DFT results

orthorhombic CoNi4Si10 (Immm), -1.2% isotropic strain within the (001) plane; LDA; D(E) averaged from about 0.4 eV below to about 0.4 eV above EF 0.216 states/eV per atom